DFT results

Sr3AuSn3Bi2 (space group P-62m)
functional: r2SCAN+rVV10
mean imaginary dielectric constant ε₂ due to interband transitions at wavelengths of 800 to 2500 nm: 26